With PET-OMat-S+D3(BJ) (machine-learned potential), we obtain for Na2PtI6 (space group R-3) a formation energy of -0.94 eV/atom.